crystal & system & method & remark & harmonic freq. (intensity-weighted avg.) [cm⁻¹] \\
\hline
α-cristobalite SiO2(101) with a single-silanol density of 4.9 nm⁻² & band of the umbrella of CH3 bonded to N (mixed with the antisymmetric deformation of CH3 bonded to N; 6 modes per cell) at the reacting site after the step La-O-H* + Hf(NMe2)4 → La-O-Hf(NMe2)3* + HNMe2 (earlier: LaCp3 binds at O-H and loses Cp as CpH, then H2O replaces the grafted group's Cp with OH, releasing CpH (twice)), 1.6 nm² supercell & rev-vdW-DF2 & such values missed their lab check in r2SCAN+rVV10; other bonds also changed, which the equation doesn't show; the product may have lower forms & 1410 \\